Calculated properties

crystal & case & method & remark & result \\
\hline
Ir(111) slab with a p(2×2) array of O adatoms in threefold fcc positions (¼ monolayer) & C atom (bonded to 2 O and C, and to O of the surface) of intact adsorbed CF3COOH, adsorbate coverage of 0.98 per nm² & r2SCAN+rVV10 & at best metastable, as a reacted form is lower; a bond of the surface opens & shortest C–O bond length 1.33 Å; max. C-O bond distance 1.63 Å; d(C–C) 1.55 Å; carbon–oxygen bond distance to the surface 1.32 Å; Δz above the uppermost heavy atom of the adsorbate-free surface 1.2 Å \\
Si(100)-(2×1) with every dimer capped by one OH and one H, the OH groups aligned on one side of the row & C atom (in CO2; bonded to 2 O, and to Si of the surface) of reacted CO2 (inserted into a surface Si-Si bond), adsorbate coverage of 0.85 per nm² & r2SCAN+rVV10 & other products may be lower & shortest C–O bond length 1.21 Å; max. C-O bond distance 1.36 Å; carbon–silicon bond distance to the surface 1.93 Å; Δz above the uppermost heavy atom of the adsorbate-free surface -0.3 Å \\